crystal  space group  functional  magnetic moment per atom [Bohr magnetons per atom]
Cs3Mo2Cl9  R3m  r²SCAN+rVV10  0.00